{"compound": "RbInO2", "space_group": "No. 122", "method": "r²SCAN", "volume [Å³ per atom]": 19.3}
{"compound": "LiY4Si3", "space_group": "I4/mcm", "method": "r²SCAN", "density [g/cm³]": 4.01, "energy above competing phases [meV/atom]": 14, "cohesive energy [eV/atom]": 4.75, "states at Fermi level [per eV per atom]": 0.61}
{"compound": "RaAl3Si", "space_group": "No. 129", "system": "face: (0 0 1)", "method": "r²SCAN", "surface energy of the lowest termination of (001) [J/m²]": 0.35, "work function of the lowest termination of (001) [eV]": 1.86}
{"compound": "CdZn7Se8", "space_group": "No. 216", "method": "HSE06 with spin-orbit coupling where it matters, averaged at 300 K, over all directions", "mean hole mass in HSE06 [mₑ]": 0.71}
{"compound": "Li4CuGa2AsS8", "space_group": "P-42m", "system": "(102) surface", "method": "r2SCAN+rVV10", "remark": "may be polar", "surface energy [J/m²]": 0.67}
{"compound": "Pt3In5", "space_group": "No. 166", "method": "r²SCAN", "volume [Å³ per atom]": 20.9}
{"compound": "Ti16Ru15Sb", "space_group": "No. 225", "system": "dilute limit of Sb doping", "method": "r²SCAN", "remark": "with the Sb on Ti", "heat of solution of the dopant [eV]": -0.55, "heat of solution of the dopant at saturation [eV]": 0.03, "change of volume by one atom of the dopant [Å³]": 4.0, "binding energy of the dopant with a vacancy [eV]": 0.29}
{"compound": "Co3AlSi4", "space_group": "No. 166", "method": "r²SCAN", "bulk modulus [GPa]": 195}
{"compound": "Lu2HfO5", "space_group": "No. 62", "method": "r²SCAN", "formation energy [eV per atom]": -3.79}
{"compound": "KNaAgSbS4(100) surface", "space_group": "No. 82", "method": "r2SCAN+rVV10", "remark": "perhaps lowered by a distortion", "surface energy [J/m²]": 0.34}
{"compound": "Be7P3ON9", "space_group": "No. 25", "method": "r2SCAN+rVV10", "volume [Å³ per atom]": 7.7}
{"compound": "Cd4GeSi3SbAs7(110) surface", "space_group": "No. 1", "system": "against: TiO2", "method": "band alignment (HSE06, as a correction to r2SCAN+rVV10)", "barrier for electrons from rutile TiO2 by HSE06 at the most stable face [eV]": 0.80, "barrier for holes from rutile TiO2 by HSE06 [eV]": -3.13, "limiting barrier from rutile TiO2 by HSE06 [eV]": -3.13}